r2SCAN ΔSCF on r2SCAN+rVV10 geometries gives a surface Hf atom (bonded to 3 O and 4 F, and to F of the adsorbate; 2.0 Å below the adsorbate-free surface's top heavy atom) beside reacted SF4 (split into F3S (with no bond to the surface) and F (on Hf)) on HfO2(-111) (monoclinic, fluorinated, F coverage 18.3 nm⁻²) (adsorption density 0.76 nm⁻²) (remark: its lab check passed, but had no case like this; the surface is metastable, as it has a lower form; its calibration, in a metal, may not carry over; other products may be lower; less sure for a transition metal in a compound) a BE(Hf 4f7/2) relative to E_vac of the surface prior to adsorption (single-line experimental calibration) of 24.85 eV.